DFT results

orthorhombic GdAlO3(100) on top of bixbyite Gd2O3(110), lattice match 2 was studied in r²SCAN+rVV10, where its W_sep equals 1.82 J/m2, its shortest film–substrate distance equals 2.21 angstrom and its interface dipole barrier equals 1.50 eV. Within r²SCAN+rVV10, tetragonal TiAl3(001) on top of body-centered cubic W(110) is found to have a W_sep of 5.41 J/m2, a shortest film–substrate distance of 2.62 angstrom and a contact potential across the interface of -0.575 eV. Within r²SCAN+rVV10, hexagonal PdTe(10-10) on top of hexagonal NbN(10-10), lattice match 3 is found to have a W_sep of 0.529 J/m2, a shortest film–substrate distance of 2.35 angstrom and a contact potential across the interface of -0.621 eV. Within r²SCAN+rVV10, Fm-3m Pt(111) on P63/mmc Re(0001) is found to have a W_sep of 5.97 J/m2, a shortest film–substrate distance of 2.71 angstrom and a contact potential across the interface of 0.763 eV. Within r²SCAN+rVV10, face-centered cubic Au(111) on top of Fe2P-type Pd2Si(11-21) is found to have a W_sep of 2.43 J/m2, a shortest film–substrate distance of 2.44 angstrom and a contact potential across the interface of 0.304 eV. orthorhombic RuB2(001) on top of cubic ZrO2(111), lattice match 2 was studied in r²SCAN+rVV10 (remark: this method failed a lab check: work of separation), where its W_sep equals 1.33 J/m2. bct In(110) on top of cubic LaS(100), lattice match 2 was studied in r²SCAN+rVV10, where its W_sep equals 1.15 J/m2, its shortest film–substrate distance equals 3.38 angstrom and its contact potential across the interface equals 2.07 eV. hexagonal Zr3Al3C5(0001) on top of tetragonal SrHCl(001), lattice match 2 was studied in r²SCAN+rVV10 (remark: this method failed a lab check: work of separation), where its W_sep equals 0.576 J/m2. hexagonal Mg(10-10) on top of orthorhombic Y4C5(100) was studied in r²SCAN+rVV10, where its W_sep equals 1.38 J/m2, its shortest film–substrate distance equals 2.33 angstrom and its contact potential across the interface equals 0.166 eV. cubic CdF2(111) on top of tetragonal SnO2(100) was studied in r²SCAN+rVV10, where its W_sep equals 1.51 J/m2, its shortest film–substrate distance equals 2.05 angstrom and its interface dipole barrier equals -1.26 eV. P4/nmm HfSiS(001) on I4/mcm CuAl2(110) was studied in r²SCAN+rVV10, where its W_sep equals 0.641 J/m2, its shortest film–substrate distance equals 2.39 angstrom and its contact potential across the interface equals 0.245 eV. cubic TaC(100) on top of cubic CuBr(110) was studied in r²SCAN+rVV10 (remark: this method failed a lab check: work of separation), where its W_sep equals 0.917 J/m2.